Simulation summary

We ran RPBE//rev-vdW-DF2 on atomic hydrogen adsorbed on rhodium (111) with iodine preadsorbed at 5.0 atoms/nm² (slab area 1.01 × 10⁻¹⁴ cm² per cell) (remark: the same calculation in rev-vdW-DF2 missed its lab check on clean surfaces) and found that its formation energy w.r.t. H2 gas is -0.18 eV and its change in adsorbate binding energy from the clean surface (positive = weakened, negative = strengthened) is 0.20 eV.
When an O monovacancy near the interface of HfO2-capped, Ga-terminated GaAs(001) (5.7 Å into the amorphous HfO2 from interface 2, the lower cation-terminated (001) face of GaAs against HfO2, at a site bonded to 3 Hf, Fermi level at the VBM of GaAs, against O2 molecules) is calculated with HISS (remark: one site in one model; not checked against measurements), the formation energy of the defect with charge q = 0 is 6.93 eV.
We ran HSE06 on interstitial O near the interfaces of the HfO2/SiO2 stack on Si(110) (4.1 Å into the amorphous HfO2 from interface 3, the second interface of SiO2 with HfO2, bonded to 2 Hf + 1 O at charge 0, bonded to 3 Hf at charge -2, Fermi level at the VBM of Si, against O2 molecules) (remark: one site in one model; the defect moves or rebonds away from this site; its depth differs with its charge; not checked against measurements) and found that its formation energy of the defect with charge q = -2 is -2.28 eV.
When SiHI2 on Co/Si-terminated CoSi(100) with preadsorbed Cp (1.9 nm⁻²) (slab area 1.56 × 10⁻¹⁴ cm² per cell) is calculated with r²SCAN+rVV10//rev-vdW-DF2 (remark: the same calculation in rev-vdW-DF2 missed its lab check on clean surfaces; the slab's lower magnetic state isn't used), the reaction energy to form it from the gases HI, SiH4 and H2 is -3.91 eV.
When interstitial O near the interfaces of the Hf0.5Zr0.5O2/SiO2 stack on Si(001) (0.3 Å into the amorphous Hf0.5Zr0.5O2 from interface 2, the first interface of SiO2 with Hf0.5Zr0.5O2, bonded to 1 Hf + 1 O + 1 Zr at charge 0, bonded to 1 Si + 1 Zr at charge -2, Fermi level at the VBM of Si, against O2 molecules) is calculated with r2SCAN (remark: one site in one model; the defect moves or rebonds away from this site; not checked against measurements), the formation energy of the defect with charge q = -2 is -1.44 eV.
When CH3N(CH2)CH2CH2N adsorbate on Ni2Al3(10-11), Al-terminated is calculated with RPBE//rev-vdW-DF2 (remark: the same calculation in rev-vdW-DF2 missed its lab check), the reaction energy to form it from the gases CH4, NH3 and H2 is 3.83 eV.
We ran rev-vdW-DF2 on Al(CH3)F adsorbed on Al/Rh-terminated RhAl(110) precovered with 6.9 Al(CH3) per nm² (1.01 nm² cell) (remark: this method missed its lab check on clean surfaces; the layer rearranges into a higher form than its reference, and a lower one may exist; an adsorbed state may be short-lived) and found that its formation energy ΔEf with respect to solid aluminum and gaseous CH4, HF and H2 is -0.95 eV and its change in adsorbate binding energy from the clean surface (positive = weakened, negative = strengthened) is 1.52 eV.
We ran optB88-vdW//rev-vdW-DF2 on MoO adsorbed on O-precovered (11.8 nm⁻²) Si-terminated Mo3Si(110) (slab area 1.35 × 10⁻¹⁴ cm² per cell) (remark: the same calculation in rev-vdW-DF2 missed its lab check on clean surfaces; the surface itself rearranges; the layer rearranges into a higher form than its reference, and a lower one may exist; the layer has a lower arrangement that the search missed) and found that its ΔEf (vs. Mo(s), H2O(g), H2(g)) is 0.26 eV.
When V_O near the a-SiO2/β-Ga2O3(010) interface (1.5 Å into the amorphous SiO2 from interface 1, at a site bonded to 2 Si, Fermi level at the VBM of β-Ga2O3, against O2 molecules) is calculated with HISS (remark: one site in one model; not checked against measurements), the formation energy of the defect with charge q = 0 is 5.84 eV.
We ran rev-vdW-DF2 on aluminum with 2 CH3CH(CH2)CH3 ligands on the Al/Ru-terminated RuAl(110) surface (remark: this method missed its lab check) and found that its ΔEf (vs. Al(s), CH4(g), H2(g)) is 2.96 eV.
When interstitial Si near the interface of SiO2 on Si(001) (model 3) (1.0 Å into the amorphous SiO2 from interface 1, bonded to 3 O at charge +2, bonded to 1 H + 3 Si at charge 0, Fermi level at the VBM of Si, against Si) is calculated with HSE06 (remark: one site in one model; not checked against measurements), the formation energy of the defect with charge q = +2 is 2.56 eV.
When N(CH3)2 on Pt(111) is calculated with optB88-vdW//rev-vdW-DF2 (remark: the same calculation in rev-vdW-DF2 missed its lab check), the reaction energy to form it from the gases CH4, NH3 and H2 is 1.47 eV.
When atomic H adsorbed on Si-terminated NbSi2(10-12) precovered with 9.8 H per nm² (slab area 1.53 × 10⁻¹⁴ cm² per cell) is calculated with rev-vdW-DF2 (remark: this method missed its lab check on clean surfaces), the formation energy w.r.t. H2 gas is -0.23 eV and the change in adsorbate binding energy from the clean surface (positive = weakened, negative = strengthened) is 0.22 eV.
When Hf(NH3)Cp2 adsorbed on Hf/N-terminated HfN(100) is calculated with r²SCAN+rVV10//rev-vdW-DF2 (remark: the same calculation in rev-vdW-DF2 missed its lab check; some starts fell apart, so it may be short-lived), the formation energy ΔEf with respect to solid hafnium and gaseous CH4, NH3 and H2 is 8.83 eV.
When ring fragment cyclo[C(CH)CCHCHCH] on Si-terminated ZrSi2(021), axes c < a < b is calculated with RPBE//rev-vdW-DF2 (remark: the same calculation in rev-vdW-DF2 missed its lab check), the formation energy with CH4(g) and H2(g) as reference states is 7.70 eV.
We ran r²SCAN+rVV10//rev-vdW-DF2 on SiHI2/C54-TiSi2(111) (Si termination, CH3 precoverage 10.3 nm⁻²) (slab area 1.36 × 10⁻¹⁴ cm² per cell) (remark: the same calculation in rev-vdW-DF2 missed its lab check on clean surfaces; the surface itself rearranges; includes a transfer of charge that depends on the cell, and is probably overstated; the layer has a lower arrangement that the search missed; may include a further rebuilding of the surface) and found that its reaction energy to form it from the gases HI, SiH4 and H2 is -0.81 eV.